DFT results

monoclinic HfO2 (space group P21/c), Ba on Hf's site, net spin 0 μB at charge 0 and 1 μB at charge -1 by HSE06 hybrid DFT (remark: one charge is never the lowest (negative U)) => generalized coordinate change ΔQ, charge states 0/-1 4.88 amu^½ Å, maximum atomic displacement between charge states 0 and -1 0.48 Å
4H-silicon carbide, vacancy–fluorine complex (V<sub>Si</sub>–F<sub>C</sub>), h site of Si, k site of C, net magnetization 2 μB in the +1 charge state and 1 μB in the 0 charge state, 0 charge state in a metastable structure by HSE06 hybrid DFT => generalized coordinate change ΔQ, charge states +1/0 0.84 amu^½ Å, maximum atomic displacement between charge states +1 and 0 0.06 Å